DFT results

PBEsol run on SrTiO3/BaZrO3 superlattice (perovskite structure, (001) orientation), period of 1 + 1 cation planes, relaxed to zero stress (remark: not checked against measurements) finished: ΔE vs. 0.5 SrTiO3 (perovskite) + 0.5 BaZrO3 (perovskite) = 121.2 meV per formula unit